Simulation summary

Q: What does PBEsol give for vanadium replacing Ag (site 1 of 2) in Ag3PSe4 (space group #31) (8.33% V doping)?
A: The calculated widest DOS gap near the Fermi level EF is 0.384 eV and the calculated energy gap between occupied and unoccupied states is 0.384 eV.